Computed values

Calculations on a native zirconium interstitial in monoclinic ZrO₂ (P2₁/c) (charge +3, spin 1/2, about C1 symmetry, nucleus: O with 4 Zr at 2.05 to 2.25 Å, 2.05 Å from the atom with the most spin) with PBEsol on HSE06 geometries yield an a_iso(¹⁷O) of 0.45 MHz, an A_dip(¹⁷O) (A∥ = A_iso + 2A_dip) of -3.91 MHz, an oxygen-17 quadrupole coupling constant (QCC) of -1.40 MHz and a local spin population from Voronoi analysis of 0.033 electrons. Calculations on Hf on Si's site next to interstitial O in α-quartz SiO2 (P3221) (charge -1, spin 1/2, about C1 symmetry, nucleus: O with 1 Si at 1.68 Å and 1 Hf at 2.05 Å, part of the defect, 2.05 Å from the atom with the most spin) with PBEsol on HSE06 geometries yield an a_iso(¹⁷O) of -13.5 MHz, an A_dip(¹⁷O) (A∥ = A_iso + 2A_dip) of -71.6 MHz, an oxygen-17 quadrupole coupling constant (QCC) of -4.83 MHz and a local spin population from Voronoi analysis of 0.438 electrons. With DD-PBE0 on HSE06 geometries, we obtain for an iron substitutional on titanium in anatase TiO₂ (charge +2, spin 2, about Cs symmetry, nucleus: O with 1 Fe at 1.78 Å and 2 Ti at 2.03 to 2.06 Å, 1.78 Å from the atom with the most spin) (remark: a lower, rearranged state exists) an a_iso(¹⁷O) of -2.04 MHz, an A_dip(¹⁷O) (A∥ = A_iso + 2A_dip) of 5.54 MHz, an oxygen-17 quadrupole coupling constant (QCC) of -6.50 MHz and a local spin population from Voronoi analysis of 0.080 electrons. With r²SCAN on HSE06 geometries, we obtain for N on O's site in cubic Y2O3 (Ia-3) (charge +3, spin 1, about C1 symmetry, nucleus: O with 4 Y at 2.28 to 2.31 Å, 2.88 Å from the atom with the most spin) (remark: this charge is never the stable one; in a test radical the isotropic part was over 25% off the all-electron value) an a_iso(¹⁷O) of -3.64 MHz and an A_dip(¹⁷O) (A∥ = A_iso + 2A_dip) of -3.44 MHz. With DFT-HSE06, we obtain for a lanthanum substitutional on hafnium adjacent to an oxygen vacancy defect in m-HfO₂ (charge -2, spin 1/2, on the O site with 3 Hf at a mean 2.08 Å, about C1 symmetry, nucleus: O with 3 Hf at 2.05 to 2.10 Å, 3.7 Å from the atom with the most spin) an a_iso(¹⁷O) of -20.8 MHz, an A_dip(¹⁷O) (A∥ = A_iso + 2A_dip) of -3.91 MHz, an oxygen-17 quadrupole coupling constant (QCC) of 1.06 MHz, a quadrupole asymmetry parameter of 0.33, a local spin population from Voronoi analysis of 0.057 electrons and a Ns↑ − Ns↓ in the atom's PAW sphere of 0.002 electrons. With PBEsol on HSE06 geometries, we obtain for an oxygen vacancy defect in theta-Al₂O₃ (charge -1, spin 1/2, on the O site with 3 Al at a mean 1.79 Å, about Cs symmetry, nucleus: O with 3 Al at 1.75 to 1.87 Å, 5.73 Å from the atom with the most spin) an a_iso(¹⁷O) of -4.25 MHz, an A_dip(¹⁷O) (A∥ = A_iso + 2A_dip) of -1.69 MHz, an oxygen-17 quadrupole coupling constant (QCC) of 3.06 MHz and a local spin population from Voronoi analysis of 0.021 electrons. Calculations on a gallium antisite on the zinc site adjacent to a zinc antisite on the gallium site in InGaZnO₄ (P2/m) (Ga and Zn ordered in rows, charge +1, spin 1/2, about C1 symmetry, nucleus: O with 1 Zn at 1.97 Å and 3 In at 2.17 to 2.19 Å, 2.92 Å from the atom with the most spin) with PBEsol on HSE06 geometries yield an a_iso(¹⁷O) of -3.54 MHz, an A_dip(¹⁷O) (A∥ = A_iso + 2A_dip) of -5.82 MHz, an oxygen-17 quadrupole coupling constant (QCC) of -0.73 MHz and a local spin population from Voronoi analysis of 0.035 electrons. Calculations on a copper substitutional on indium in bixbyite In₂O₃ (Ia3̄) (charge +1, spin 3/2, on the In site with 6 O at a mean 2.18 Å, about C1 symmetry, nucleus: O with 1 Cu at 2.05 Å and 3 In at 2.17 to 2.22 Å, 2.05 Å from the atom with the most spin) with PBEsol on HSE06 geometries (remark: the ground state is unsure; not a gapped ground state in this method) yield an a_iso(¹⁷O) of -13.3 MHz, an A_dip(¹⁷O) (A∥ = A_iso + 2A_dip) of -8.77 MHz, an oxygen-17 quadrupole coupling constant (QCC) of -3.01 MHz and a local spin population from Voronoi analysis of 0.172 electrons. Calculations on a silicon vacancy defect in hafnon (HfSiO₄) (charge 0, spin 1, about C1 symmetry, nucleus: O with 2 Hf at 1.97 Å, 2.38 Å from the atom with the most spin) with DFT-HSE06 (remark: a lower, rearranged state exists; the state is in doubt) yield an a_iso(¹⁷O) of -9.18 MHz, an A_dip(¹⁷O) (A∥ = A_iso + 2A_dip) of -4.88 MHz, an oxygen-17 quadrupole coupling constant (QCC) of -1.22 MHz, a quadrupole asymmetry parameter of 0.21, a local spin population from Voronoi analysis of 0.059 electrons and a Ns↑ − Ns↓ in the atom's PAW sphere of 0.003 electrons. Calculations on a copper substitutional on zinc in ZnO (charge 0, spin 1/2, about Cs symmetry, nucleus: O with 3 Zn at 1.96 to 1.98 Å and 1 Cu at 1.99 Å, 1.99 Å from the atom with the most spin, mean of 2 alike) with r²SCAN on HSE06 geometries (remark: its structure isn't quite that of the measured centre; in a test radical the isotropic part was over 25% off the all-electron value) yield an a_iso(¹⁷O) of -10.0 MHz and an A_dip(¹⁷O) (A∥ = A_iso + 2A_dip) of -7.45 MHz.